Simulation summary

[r²SCAN] LaO₈V₂Y in I-4m2, (1 1 0) slab, 2 O termination above YV, from the bulk band edges: conduction band minimum below the vacuum level = 4.8 eV
[HSE06] Ba₂F₆Ni in I4/mmm, (1 0 1) slab, a half-occupied layer of F termination above Ba, from the bulk band edges: conduction band minimum below the vacuum level = 1.7 eV
[r2SCAN+rVV10] CrSbSe₃ in Pnma, (1 0 0) slab, Sb termination above Se, Se, Cr and 2 Se, from the bulk band edges: conduction band minimum below the vacuum level = 3.1 eV
[HSE06] olivine-type Ca₂S₄Sn, (1 0 0) slab, Ca termination above 2 S, from the bulk band edges: conduction band minimum below the vacuum level = 3.8 eV
[r²SCAN] In₂PbS₄ in Pnma, (1 0 0) slab, S termination above In, from the bulk band edges: conduction band minimum below the vacuum level = 4.9 eV
[HSE06] S₃Sb₂ in P2₁/m, (1 0 1) slab, S termination above Sb, from the bulk band edges: conduction band minimum below the vacuum level = 3.9 eV
[r²SCAN] KDy(SO₄)₂·H₂O in P2₁/c, (0 1 1) slab, H termination above 2 O (out of O₂H), a half-occupied layer of K₂O₂H₂, H (out of O₂H) and O, from the bulk band edges (remark: 4f levels left out): conduction band minimum below the vacuum level = 0.9 eV
[HSE06] chalcopyrite As₂GeZn in I-42d, (1 0 1) slab, a half-occupied layer of As termination above Zn, As and Ge, from the bulk band edges: conduction band minimum below the vacuum level = 3.8 eV [measured: As2GeZn (chalcopyrite, I-42d): electron affinity = 4.2 eV]
[HSE06] AsBBaF₁₀ in Pnma, (1 0 0) slab, 3 F termination above F, As and 3 F, from the bulk band edges: conduction band minimum below the vacuum level = 4.1 eV
[r²SCAN] Cu₉H₂O₂₀P₄ in P-1, (0 1 0) slab, O termination above CuO, from the bulk band edges: conduction band minimum below the vacuum level = 5.8 eV
[r²SCAN] Ca₃O₄Zn in P4/mmm, (1 1 1) slab, CaO termination above CaO and ZnO, from the bulk band edges: conduction band minimum below the vacuum level = 1.1 eV
[HSE06] H₈KN₃ in C222₁, (0 1 0) slab, 2 H termination above 2 N, from the bulk band edges: conduction band minimum below the vacuum level = 0.0 eV
[HSE06] BaF₆Mg₂ in P4/mmm, (1 0 1) slab, a half-occupied layer of F termination above F and MgF, from the bulk band edges: conduction band minimum below the vacuum level = 0.3 eV
[r²SCAN] PtAs2 in Pa-3, (100) surface, ending in As over Pt, from the bulk band edges: conduction band minimum below the vacuum level = 5.0 eV
[r²SCAN] BaCF in C2/m, (20-1) surface, ending in F over C, from the bulk band edges: conduction band minimum below the vacuum level = 1.7 eV
[HSE06] PtS₂ in R-3m, (0001) slab, S termination above Pt, from the bulk band edges: conduction band minimum below the vacuum level = 4.6 eV
[r²SCAN] Cs₂LiO₄V in Cmc2₁, (0 1 0) slab, Cs termination above Cs and O, from the bulk band edges: conduction band minimum below the vacuum level = -0.2 eV
[r²SCAN] cubic perovskite CsF₃Hg, (2 1 0) slab, a half-occupied layer of CsF termination above HgF₂, from the bulk band edges: conduction band minimum below the vacuum level = 4.4 eV
[r²SCAN] Mg2PdF8 in C2/m, (001) surface, ending in 2 F over MgF2, from the bulk band edges: conduction band minimum below the vacuum level = 6.9 eV
[r2SCAN+U] AgCoPO4 in P-1, (001) surface, ending in O over P, from the bulk band edges: conduction band minimum below the vacuum level = 4.2 eV
[r²SCAN] MgS₂Zn in Pna2₁, (1 1 0) slab, MgS termination above ZnS, from the bulk band edges: conduction band minimum below the vacuum level = 3.0 eV
[HSE06] Al₂Ge₂O₇ in C2/c, (1 1 -1) slab, 2 O termination above AlO, from the bulk band edges: conduction band minimum below the vacuum level = 3.4 eV
[r2SCAN+rVV10] BaHfTe3 in Pnma, (101) surface, ending in half a plane of Te over Ba, from the bulk band edges: conduction band minimum below the vacuum level = 4.4 eV
[r²SCAN] AlAsGaP in R3m, (01-18) slab, AlAsGaP termination above AlAsGaP, from the bulk band edges: conduction band minimum below the vacuum level = 3.8 eV
[HSE06] CdCu₂GeSe₂Te₂ in C2, (1 0 0) slab, a half-occupied layer of Cu termination above TeSe, from the bulk band edges: conduction band minimum below the vacuum level = 4.2 eV
[HSE06] brannerite-type MgO₆V₂, (2 0 -1) slab, O termination above V, from the bulk band edges: conduction band minimum below the vacuum level = 6.1 eV
[r2SCAN+rVV10] C₂H₁₀CdCl₄N₂ in P2₁/c, (0 0 1) slab, HCl termination above H, from the bulk band edges: conduction band minimum below the vacuum level = 3.1 eV
[HSE06] LaO₆RhSr₃ in R-3c, (01-12) slab, a half-occupied layer of SrLa termination above O, from the bulk band edges (remark: The ionisation energy lies outside the usual range, so it may be wrong): conduction band minimum below the vacuum level = -1.5 eV
[r2SCAN+rVV10] Cu₂GeMgTe₄ in I-42m, (0 0 1) slab, a half-occupied layer of Cu termination above 2 Te, from the bulk band edges: conduction band minimum below the vacuum level = 4.4 eV
[r²SCAN] B₂Ba₃O₆ in R-3c, (01-12) slab, O termination above Ba, from the bulk band edges: conduction band minimum below the vacuum level = -0.2 eV
[HSE06] SeTe₂Zn₃ in Cc, (0 1 0) slab, Zn₂TeSe termination above Zn₂TeSe, from the bulk band edges: conduction band minimum below the vacuum level = 3.5 eV
[r2SCAN+rVV10] Cd₂Sb₂Sr in P-3m1, (10-11) slab, Cd termination above Sb, from the bulk band edges: conduction band minimum below the vacuum level = 3.5 eV